First-principles data

Mg2SnGeAs4 (No. 82) was studied in PET-OMAD-S (machine-learned potential), where its formation energy from the elements equals -0.25 eV atom⁻¹.

Within WC, NaLi2BiI6 (No. 146) is found to have a formation energy from the elements of -1.15 eV atom⁻¹.

Ta2WGe2Si4 (No. 21) was studied in DFT (LDA), where its formation energy from the elements equals -0.38 eV atom⁻¹.

Within DFT-r2SCAN, ordered Sn0.6Si0.3Ge0.1 (No. 160) is found to have a formation energy from the elements of 0.12 eV atom⁻¹.

Within RPA@r²SCAN, RbAgH3 (No. 139) (remark: doubtful: it includes the strain energy of another functional's geometry) is found to have a formation energy from the elements of 0.07 eV atom⁻¹.

Within rev-vdW-DF2, InAl4P4Sb (No. 160) (remark: doubtful: it includes the strain energy of another functional's geometry) is found to have a formation energy from the elements of -0.43 eV atom⁻¹.

Within DFT-HSE06, AgGa2Ge5 (No. 69) (remark: doubtful: it relaxed to a cell whose proportions differ from the given one's by over 8%) is found to have a formation energy from the elements of 0.32 eV atom⁻¹.

Within DFT-HSE06, BaCaBiTaO6 (R3) is found to have a formation energy from the elements of -2.60 eV atom⁻¹.